We ran vdW-DF3-opt1 on a neutral P monovacancy in CaNi4AsP2 in P4/mmm, tetragonal (32 atoms/cell) and found that its near-Fermi-level density of states (DOS, window half-width ≈ 0.4 eV) is 0.569 states/eV per atom.

We ran rev-vdW-DF2 on a neutral As interstitial in Te3As4 in C2/m (42-atom cell) and found that its near-Fermi-level density of states (DOS, window half-width ≈ 0.4 eV) is 0.334 states/eV per atom.

When RuPt in P4/mmm, tetragonal is calculated with r²SCAN, the near-Fermi-level density of states (DOS, window half-width ≈ 0.4 eV) is 1.302 states/eV per atom.

When La2Pd6Al(0001) in R-3m, rhombohedral (film thickness 5.8 Å) is calculated with r²SCAN, the surface formation energy is 0.99 J/m².

When Rb3CrH6(110) in Fm-3m, cubic (film thickness 9.3 Å) is calculated with PBEsol+DMFT, the max. long-lived d moment (PM state) is 3.329 μ_B and the instantaneous d-shell moment (maximum over sites) is 3.504 μ_B.

We ran GGA-PBEsol on Ge-site B in half-Heusler ZrNiGe (1/8 substitution) and found that its ΔE_sub is 3.08 eV.

When Ta2Ru in Fmmm, orthorhombic is calculated with r²SCAN, the shear modulus (VRH average) is 79.37 GPa, the isotropic Young's modulus in the Voigt–Reuss–Hill (VRH) scheme is 215.4 GPa, the Poisson's ratio (Hill) is 0.357, the polycrystalline longitudinal elastic wave velocity v_l is 4.789 km/s, the polycrystalline transverse sound velocity is 2.258 km/s and the Θ_D (elastic) is 297.4 K.

When ordered Hg0.5Zn0.5S in Pna2_1, orthorhombic is calculated with HSE06, the E_f is -0.60 eV atom⁻¹.

When RuFeP2 in Pmc2_1, orthorhombic is calculated with HSE06, the calculated VBM–CBM gap is 0.00 eV.

We ran GGA-PBEsol on ordered In2S1.5Se1.5(100) in C2, monoclinic (film thickness 14.7 Å) and found that its surface formation energy is 0.37 J/m².

We ran HSEsol on FeAlO4(110) in I4_1md, tetragonal (film thickness 8.7 Å) (remark: not the ground state) and found that its magnetization M is 0.50 μB/atom.

We ran LDA on ordered YNiAl0.5Ga1.5 in Cm, monoclinic (remark: doubtful: it includes the strain energy of another functional's geometry) and found that its E_f is -0.70 eV atom⁻¹.

We ran HSE06+D3(BJ) on IrSnSe4 in C2/m, monoclinic (remark: doubtful: it includes the strain energy of another functional's geometry) and found that its E_f is -0.38 eV atom⁻¹.

We ran BEEF-vdW on Ti2RuCoSi2(100) in Pmn2_1, orthorhombic (film thickness 7.6 Å) and found that its calculated VBM–CBM gap is 0.00 eV.

When ZrNb3N4(11-20) in P-6m2, hexagonal (film thickness 7.5 Å) is calculated with GGA-PBEsol, the workfunction is 3.89 eV.

When a (110) film of Pd2AuZn (about 9 Å thick) is calculated with GGA-PBEsol, the near-Fermi-level density of states (DOS, window half-width ≈ 0.2 eV) is 0.265 states/eV per atom.

When Hf4ZrC2N3(100) in C2/m, monoclinic (film thickness 9.3 Å) is calculated with r²SCAN, the near-Fermi-level density of states (DOS, window half-width ≈ 0.2 eV) is 0.316 states/eV per atom.

When a sheet of CdAt2 in P-3m1, trigonal (3 ML) is calculated with TPSS, the conduction band minimum below the vacuum level is 4.01 eV.

When Ni2AgCuAl6 in P3m1, trigonal is calculated with GGA-PBEsol, the near-Fermi-level density of states (DOS, window half-width ≈ 0.4 eV) is 0.212 states/eV per atom.

We ran r2SCAN+D4 on a neutral As-on-In antisite (site 1 of 3) in ordered InAs0.6Sb0.4 in C2/m, monoclinic (pure-element reservoirs, 30-atom supercell) and found that its E_f is 0.61 eV.

We ran GGA-PBEsol on the (100) surface of BaSr2Zn4 in Immm (11.0 Å film) and found that its surface formation energy is 0.61 J/m².

We ran PBEsol+DMFT on VPd3Te8 in C2/m, monoclinic (remark: not the ground state) and found that its max. long-lived d moment (PM state) is 2.216 μ_B and its instantaneous d-shell moment (maximum over sites) is 2.663 μ_B.

When MgNb2Rh3 in P4/mmm, tetragonal is calculated with PET-OMAD-S (machine-learned potential), the E_f is -0.45 eV atom⁻¹.

When Cs10AgAuO4Te2 in I4/mmm, tetragonal is calculated with rMS-RPBEl, the calculated VBM–CBM gap is 1.69 eV.

We ran GGA-PBEsol on a neutral P-on-N antisite in Ga2Al2NP3 in R3m, rhombohedral (pure-element reservoirs, 32-atom supercell) and found that its E_f is -0.25 eV.

When Ni-site Pd in Ni2VPO7 in Cm, monoclinic (1/6 substitution) is calculated with r2SCAN+rVV10, the largest atomic spin magnetic moment is 1.702 μ_B.

We ran r²SCAN on MoPt3(110) in Pmmm, orthorhombic (film thickness 4.5 Å) and found that its near-Fermi-level density of states (DOS, window half-width ≈ 0.2 eV) is 0.810 states/eV per atom.

We ran GGA-PBEsol on a neutral Al monovacancy (site 2 of 3) in Ga3Al4BN8 in Cm, monoclinic (32 atoms/cell) and found that its calculated width of the largest electronic gap close to E_F is 1.782 eV and its calculated highest occupied to lowest unoccupied eigenvalue gap is 0.000 eV.

We ran r2SCAN+rVV10 on Pd2AuCu3(110) in P4/mmm, tetragonal (film thickness 4.3 Å) and found that its near-Fermi-level density of states (DOS, window half-width ≈ 0.2 eV) is 0.394 states/eV per atom.

We ran r2SCAN-L on Y2Mg3Si2 in P-1 and found that its near-Fermi-level density of states (DOS, window half-width ≈ 0.4 eV) is 0.475 states/eV per atom.

When a neutral Te self-interstitial in Ba2Bi2O2Te3 in C2/m, monoclinic (pure-element reservoirs, 27-atom supercell) is calculated with r2SCAN+SOC (remark: doubtful: it includes the strain energy of another functional's geometry), the E_f is 2.06 eV.

When LaYC4 in P4/nmm is calculated with r²SCAN, the near-Fermi-level density of states (DOS, window half-width ≈ 0.4 eV) is 0.274 states/eV per atom.